VIn₂Ga₂ (No. 69) was studied in r2SCAN meta-GGA, where its mean bond length at the In site for 2-fold coordination equals 2.715 angstrom.